First-principles data

[r2SCAN+rVV10] Si(111), with one H on each top Si atom, etch step (*Si)SiH2F + H2O(g) → *SiH + SiH2F(OH)(g) (H2O breaking the last Si-Si back bond), 1.15 nm² cell: ZPE(TS) − ZPE(adsorbed reactant) = -0.05 eV, ΔZPE (separated reactants → TS) = 0.01 eV, zero-point energy correction to the adsorption energy prior to reaction = 0.05 eV, zero-point energy correction to the reaction energy from separated reactants to separated products = 0.01 eV
[r²SCAN] amorphous In-Ga-Zn oxide (In:Ga:Zn = 2:1:1), In atom (bonded to 5 O; 2.43 Å from the defect) at interstitial H (charge +1; as a hydroxyl; nearest metals In at 2.4 Å, In at 2.5 Å, Ga at 2.6 Å, In at 2.8 Å and In at 3.0 Å) (remark: not checked against measurements; a learned potential made the glass; without the cell's charged background, about 0.2 eV higher per unit of positive charge; with the core hole its sign may differ): initial-state In 1s core-level binding energy shift relative to the In average in the defect-free film = 0.17 eV, change in the atom's initial-state In 1s binding energy on introducing the defect = 0.38 eV
[HSE06 on r2SCAN+rVV10 geometries] freestanding (011)-oriented ZrO2 thin film 8 cation layers thick, cut from the ferroelectric orthorhombic Pca2_1 phase, polar axis ∥ c, biaxial strain ε = +1.5%, 1 × (OH⁻ on the +P face, H⁺ on the −P face) added per 39 Å² surface cell (remark: not checked against measurements; sensitive to the arrangement of H; the k-mesh can miss a band edge): bulk-based EA of the positively polarized surface = 2.69 eV, depth of the bulk conduction band minimum below the vacuum level of the negative polar face = 1.11 eV
[LDA on PBEsol geometries] hexagonal niobium disilicide (NbSi2) in P6222, vacancies created by randomly removing Si atoms, 5.8 defects per 100 lattice sites, i.e. 9% of the Si sublattice: electronic density of states at the Fermi energy, N(EF) = 0.39 states/(eV atom)
[ωB97M-V//ωB97X-D3(BJ)] electron ionization of gaseous Co(PF3)2 with neutral loss of Co(PF3) to leave PF3⁺ and 2 free electrons (remark: not checked against measurements; the double hybrid and the other functionals disagree; spin-contaminated): 0 K thermochemical threshold energy = 12.73 eV
[r²SCAN] cubic copper (Cu) in Fm-3m, F interstitial defect, most stable position, F coordination: 6 Cu (remark: rough, from a coarse k-mesh): relaxation volume = 15.6 Å^3
[r2SCAN with half a core hole] In-Ga-Zn oxide (amorphous, 1:1:4 metal atomic ratio), O atom (neighbours Ga at 1.90 Å (which has 5 O), In at 2.10 Å (6 O), Zn at 2.11 Å (4 O), Zn at 2.20 Å (4 O); 2.79 Å from the defect) at an O vacancy (charge 0; the missing O was bonded to 1 Ga and 3 Zn; nearest metals Zn at 1.5 Å, Ga at 1.6 Å, Zn at 2.2 Å, Zn at 2.6 Å and Zn at 2.8 Å), 1 eV smearing, energy calibration from the experimental ZnO peak position (remark: not checked against measurements; a learned potential made the glass; includes a lasting rearrangement of the glass): σ_peak (O K-edge absorption, 1st of 3 peaks) = 1.13 Mb, O K-edge XANES peak height (absolute cross section, 2nd of 3 peaks) = 0.92 Mb, O K-edge NEXAFS cross section at the 3rd of 3 maxima = 0.52 Mb
[PBEsol (partly with r2SCAN force constants) + T-matrix and Boltzmann transport] rutile SnO2 in P42/mnm, Zr on Sn's site, neutral, averaged over directions (remark: the same calculation in r2SCAN missed its lab check): lattice thermal conductivity κL (300 K, 1e17 defects/cm³) = 38.4 W/(m·K), κL at 300 K with 1 × 10¹⁸ defects/cm³ = 38.3 W/(m·K), phonon thermal conductivity at 300 K and a defect density of 1 × 10¹⁹ cm⁻³ = 38.0 W/(m·K), phonon thermal conductivity at 300 K and a defect density of 1 × 10²⁰ cm⁻³ = 35.5 W/(m·K), κ_lat(300 K) at a defect concentration of 1×10²¹ cm⁻³ = 26.1 W/(m·K)
[r²SCAN] heavily doped InAs (F-43m) with 3.7% substitution of In by Sn ([Sn] = 6.6×10²⁰ cm⁻³), neutral dopants in a periodic supercell, lattice constants fixed at the undoped r2SCAN+rVV10 values, without SOC (remark: the same calculation in HSE06 missed its lab check): computed ΔEg on doping (host-like band edges) = -0.073 eV
[rev-vdW-DF2] one aluminum atom incorporated on the titanium sublattice of Ti5Si3 at 5.1 Å below the Si/Ti-terminated (0001) face (remark: this method missed its lab check on pure metals; run without spin, though it may be magnetic): substitutional formation energy E_form (Al supplied by solid aluminum, Ti removed to solid titanium) = 1.24 eV
[r²SCAN] low-density non-crystalline InGaZnO4 (mass density 5.53 g/cm³), O atom (neighbours Ga at 1.94 Å (which has 3 O), Ga at 1.94 Å (4 O), Zn at 2.17 Å (4 O), In at 2.27 Å (4 O); 2.7 Å from the defect) at an O vacancy holding one H (charge +1; as H on metal; the missing O was bonded to 1 In and 2 Ga; nearest metals Ga at 1.8 Å, Ga at 1.8 Å, In at 2.2 Å, Zn at 3.4 Å and In at 3.4 Å) (remark: such values missed their lab check; a learned potential made the glass): ¹⁷O C_Q = -3.09 MHz, η (EFG) = 0.60
[HSE06 (partly with r2SCAN force constants) + T-matrix and Boltzmann transport] germanium (Ge), substitutional B, net charge -1 per defect, number density 1 x 10^20/cm^3, scattering by free charge carriers excluded (remark: the same calculation in r2SCAN missed its lab check on dopants that give free carriers; from a small supercell, whose images affect the defect strongly): lattice thermal conductivity at 300 K with defect scattering from the mass difference only = 56.8 W/(m·K), LTC at 300 K with the defect modelled solely by changes in interatomic force constants = 58.0 W/(m·K)
[HSE] 4H-silicon carbide, Mo substituting for Si, 2a site, CN = 4 (C), d_avg = 1.88 Å: nearest-neighbour distance dNN of Mo (neighbour: C), charge -1 = 2.05 Å, distance of the Mo atom from the lattice site, charge -1 = 0.09 Å
[LDA on r2SCAN+rVV10 geometries] a free-standing (001) film of 8 cation layers cut from polar orthorhombic (Pca21) Hf0.5Zr0.5O2, polar axis c, Hf and Zr in alternate planes, with 2 H2O taken up on each face per 26 Å² cell, faces named by its polarization as cut (remark: not checked against measurements; the film left that phase as it relaxed, and what it became depends on the search): slab energy in excess of the bulk crystal and free H2O at 0 K, divided by the total area of both surfaces = -0.629 J/m^2, ΔE vs. bulk m-phase (P21/c) and free H2O at 0 K = -85.8 meV per cation
[HSE] vacant O site near the boundary between non-crystalline SiO2 and non-crystalline InGaZnO4, at a depth of 1.5 Å in amorphous SiO2 from interface 2, 2-fold coordinated by Si (remark: one site in one model): integrated spin density in charge state +1 = 1 Bohr magnetons, minimum Si–Si distance across the vacancy (q = +1) = 4.08 Å, maximum Hirshfeld spin moment on a single atom (Si), charge state +1 = 0.64 Bohr magnetons
[r2SCAN-D4//ωB97X-D3(BJ)] pre-reaction adduct for gas-phase formation of H2 and Si(NH2)3(OCH2CH3) from CH3CH2OH and SiH(NH2)3, singlet; second reactant: a molecular model of a hydride on nitride; surface modeled: silicon nitride (remark: not checked against measurements): ΔH(298 K) relative to separated reactants = -29.5 kJ/mol
[rev-vdW-DF2 on r2SCAN+rVV10 geometries] single Re atom on suspended graphene with a one-ring pore (six C atoms removed) and N substituted at its 6 rim sites (remark: the same calculation in r2SCAN+rVV10 missed its lab check; a second code binds it more weakly): depth of the deepest binding site below the free-atom energy (positive if bound) = 4.52 eV
[scalar-relativistic r2SCAN] pair of neutral N and Sc atoms in vacuum, in the lowest electronic state located: gap from the lowest to the next electron configuration found with the atoms 0.6 Å apart = 0.73 eV, gap from the lowest to the next electron configuration found with the atoms 0.7 Å apart = 0.78 eV, gap from the lowest to the next electron configuration found with the atoms 0.9 Å apart = 0.27 eV, gap from the lowest to the next electron configuration found with the atoms 1 Å apart = 0.64 eV, gap from the lowest to the next electron configuration found with the atoms 1.1 Å apart = 0.99 eV
[r2SCAN+rVV10] polar orthorhombic HfO2 containing Sn on 3.12% of cation sites and uncompensated V_O on 3.12% of O sites, relaxed lattice parameters and positions (zero stress), one Hf31SnO62 SQS, no configurational averaging (remark: not checked against measurements): mean static k value at fixed strain = 21.6, mean high-frequency relative permittivity = 5.01, static dielectric constant along the long a axis at fixed strain = 19.4, ε22^S (static) = 22.6, static relative permittivity εr along the polar c-axis at constant strain = 22.8
[B2GP-PLYP-D3(BJ)//ωB97X-D3(BJ)] gas-phase dissociation Si(OMe)3(O2CH) → Si(OMe)3 + O2CH (remark: not checked against measurements): ΔE_diss(0 K) = 5.63 eV
[r2SCAN+rVV10] Hf0.5Zr0.5O2:(Nb,N) in the polar Pca2₁ phase, 6.25% cation-site Nb and 3.12% anion-site N, all stresses relaxed to zero, one SQS model Hf15Zr15Nb2O62N2, homogeneous (not domain-wall) switching with polar and spacer layers swapped (remark: not checked against measurements; another path to the same state is lower): energy barrier for polarization reversal = 85.5 meV per formula unit
[r2SCAN+rVV10] amorphous Si4O5N2, reaction Si-O + HF → Si-F + H-O of one molecule with one Si-O bond, at one 1.59 Å bond picked as typical, with the attacked Si bonded to 4 O, and the leaving O to 2 Si at an angle of 128° to the bond (remark: a learned potential made the glass; the attacked bond doesn't fully break): zero-point energy correction to the reaction energy (relative to the free gas and the empty glass) = 0.12 eV
[PBE0-D3(BJ)] gas-phase reaction CH3C(NH)NH2 → CH3CN + NH3 (remark: the same calculation in ωB97M-V missed its lab check on main-group barriers): enthalpy of activation at 298 K for a single step = 262.7 kJ/mol, entropy change on activation at 298 K and 1 bar, one step = -7 J/(mol K)
[optB88-vdW//rev-vdW-DF2] reaction of adsorbed RuF5 with adsorbed AlH2 to form adsorbed RuF4 and AlH2F on Ru(0001) (remark: this method puts whole depositions too far uphill): reaction energy relative to isolated adsorbed species, without coadsorbate interactions = -2.23 eV
[rev-vdW-DF2] AlBr2Cl adsorbed on Al-terminated γ-TiAl(110) (remark: this method missed its lab check): adsorption energy, with more negative values meaning stronger binding = -2.09 eV, E_form using solid Al and HBr, HCl and H2 gases as references = -5.09 eV
[HSE06 on r2SCAN geometries] amorphous In-Zn oxide (In:Zn = 1:5), Zn atom (bonded to 4 O at 1.92 to 2.09 Å), defect-free, quenched sample 1 (remark: such values missed their lab check; a learned potential made the glass): ⁶⁷Zn quadrupole coupling constant (C_Q) = 17.3 MHz
[optB88-vdW//rev-vdW-DF2] orthorhombic hafnium monosilicide (HfSi) in Pnma, (210) facet, outer planes as cut: Hf2/Si2/Si2/Hf2 at depths of 0.0/0.2/1.9/2.0 Å, axes: 6.9 × 3.8 × 5.2 Å (remark: not checked against measurements): work function = 4.0 eV
[HSE06 (relaxed in HSE06)] interstitial O2 in amorphous InGaZnO_x (In:Ga:Zn = 2:1:2), at a site next to a void, relaxing in charge state 0 to triplet O2 with one O–Zn bond of 2.45 Å and the other O not bonded to any metal, Fermi level at the CBM, relative to O2 gas (remark: a learned potential made the glass; not checked against measurements, and a related check on crystals missed; without dispersion; one site in one model; includes a lasting rearrangement of the glass): energy of formation for charge state 0 = 1.56 eV
[r2SCAN+rVV10] Y-doped polar orthorhombic (Pca2_1) HfO2 with Y on 6.25% of cation sites, compensating vacancies on 1.56% and uncompensated vacancies on 1.56% of the O sites, mechanically free, single Hf30Y2O62 SQS, monodomain, long axis as 1, polarization as 3, sign of P taken from the fluorite reference (remark: not checked against measurements): C44 = 91 GPa, C55 = 86 GPa, C66 = 122 GPa
[r²SCAN] Ta in Im-3m, Ge on Ta's site (remark: the same calculation in PBEsol missed its lab check): relaxation volume = -3.0 Å^3, slope of the defect formation energy versus biaxial strain in the (110) plane (tensile positive) = 37 meV/%, slope of defect formation energy vs. axial tensile strain, uniaxial stress in the [100] direction = 10 meV/%
[r2SCAN+rVV10] clean InP(110), C atom (bonded to 2 H, C and S) of intact adsorbed EtSH, adsorbed at an areal density of 0.68/nm²: bond length d(C-H) = 1.09 Å, bond distance R(C–C) = 1.51 Å, bond length d(C-S) = 1.83 Å, height above the topmost non-hydrogen atom of the adsorbate-free surface = 2.2 Å
[r²SCAN] Mo at the coincidence interface of Ru(0001) with bcc Ta(110), 1 solute per 0.76 nm², 6:5 surface unit cell match, twist angle 19.5°, Ta strain 0.2% and -1.8% (remark: this method missed its lab check; an idealized interface, with no sites tried inside the Ta; the conductor would break within itself first): change in ideal work of separation per segregant atom, Rice-Wang thermodynamic model, segregant on the Ru fracture surface (negative if embrittling) = -0.26 eV, change in work of separation per unit area (solute on the Ru fracture surface) = -0.05 J/m^2